TiF4 [I4/mmm] / r2SCAN+U / volume 12.2 Å³ per atom
Ni4CoLa [P6/mmm, hexagonal] / DFT (r2SCAN) / volume 14.1 Å³ per atom
Ta2As [Pnma, orthorhombic] / DFT (r2SCAN) / volume 16.8 Å³ per atom
CeTi2Si2 [I4/mmm] / DFT (PBE) / volume 18.8 Å³ per atom